According to DFT (r2SCAN), substitutional In on the Mn site in L21 MnCo2Si (1 out of 8) has a N(E) within ~0.4 eV of EF of 0.330 states/eV per atom, a M_tot per cell of 36 μ_B and a highest spin moment of any atom of 3.212 μ_B.